Within ωB97M-V without VV10//ωB97X-D3(BJ), gaseous Fe(chd)(CO)3 (name: tricarbonyl(1,3-cyclohexadiene)iron) is found to have a total dipole moment of 2.00 D.
Within ωB97X-D3(BJ), gaseous Ni(SiH3)(NO) (remark: spin-contaminated) is found to have a permanent dipole moment of 2.77 D.
Within ωB97X-D3(BJ), gaseous SiI4 is found to have a permanent dipole moment of 0.00 D.
Within ωB97X-D3(BJ), gaseous Ti(NH2)3Cl is found to have a permanent dipole moment of 3.08 D.
Within ωB97X-D3(BJ), gaseous IrH(CH2CHCH2)(CH3O)(CO)2 is found to have a permanent dipole moment of 2.37 D.
Within ωB97X-D3(BJ), gaseous Sn(SiHCl2)Cl is found to have a permanent dipole moment of 2.30 D.
gaseous NbH(O)Cp2 was studied in ωB97X-D3(BJ), where its permanent dipole moment equals 3.45 D.
Within rev-vdW-DF2, gaseous Li4Na4(OtBu)8 (from the crystal with space group P21, 4 formula units per primitive cell) is found to have a total dipole moment of 0.00 D, a mean distance between bonded lithium and oxygen atoms of 1.884 Å, a mean distance between bonded sodium and oxygen atoms of 2.422 Å, a ⟨d(Li–Li)⟩ for bridged pairs of 2.444 Å, a mean bridged Li-Na distance of 2.772 Å and a ⟨d(Na–Na)⟩ for bridged pairs of 3.281 Å.